Formula & Case & Theory & Work function [eV] \\
\hline
CoGe$_{2}$ & slab model of the (100) surface, about 7 Å thick, with platinum in place of the outermost cobalt & HISS+SOC & 4.9 \\